Computed values

[MACE-MPA-0 (machine-learned potential)] Sr2IrCdIn (Cm): formation energy = -0.33 eV/atom
[r2SCAN+D3(BJ)-ATM] Rh2Sn3 (P63/mmc): formation energy = -0.43 eV/atom
[PBEsol] Ba7SrGe4As8 (P1, triclinic): formation energy = -0.92 eV/atom
[PBEsol] La2Pt2Mg (P4/mbm, tetragonal): formation energy = -0.94 eV/atom